With HSE06, we obtain for Zr substituting for Hf in HfNb5C3N3 (space group P3m1) (1 in 4) a density of states N(E) averaged over approximately EF ± 0.4 eV of 0.238 states/eV per atom.

Calculations on the H_i⁰ defect in Hf5TaC2 (space group P3m1, no. 156) (32-atom supercell) with HSE06 yield a density of states N(E) averaged over approximately EF ± 0.4 eV of 0.520 states/eV per atom.